DFT-r2SCAN run on sinhalite (MgAlO(BO3)) finished: net spin moment = 0.00 Bohr magnetons per atom